Computed values

[HSE06] ZnCd3As4O14 (P1) (remark: doubtful: it includes the strain energy of another functional's geometry): energy of mixing from Zn2As2O7 and Cd2As2O7 in the P-1 structure = 2.538 meV/atom
[HSE06] As4 Cd1 O14 Zn3 (#1) (remark: doubtful: it includes the strain energy of another functional's geometry): energy of mixing from Zn2As2O7 and Cd2As2O7 in the P-1 structure = 4.603 meV/atom